First-principles data

1. VCl3 + Cl⁻ channel of DEA to gaseous VCl4: PBE0-D3(BJ)//ωB97X-D3(BJ) (remark: not checked against measurements) thermochemical threshold at 0 K -0.50 eV
2. Ge, Br_i diffusion, path: the lowest for long-range travel, charge +1: DD-r²SCAN (remark: the same calculation in r2SCAN missed its lab check) activation volume for migration (positive when the barrier increases with pressure) 4.6 Å3, strain derivative of the migration barrier for biaxial strain in the (001) plane (tensile positive), minimum over orientations -60 meV/%, highest slope of migration energy vs. tensile biaxial strain in the (001) plane among hop orientations 36 meV/%, lowest (signed) strain coefficient of the migration energy among orientations, under uniaxial tension along [110] -60 meV/%, maximum strain derivative of the migration barrier over orientations, uniaxial stress along [110] (tensile strain positive) 55 meV/%